Simulation summary

crystal	system	method	remark	net unpaired spin on all hafnium atoms combined [electrons]	net unpaired spin on all lanthanum atoms combined [electrons]	net unpaired spin on all oxygen atoms combined [electrons]	net unpaired spin on all scandium atoms combined [electrons]
baddeleyite-type hafnium(IV) oxide	La_Hf–Sc_Hf pair, spin-1/2 center with charge -1 and roughly C1 symmetry	DD-PBE0 on HSE06 geometries	this charge is never the stable one	-0.02	0.03	1.00	-0.01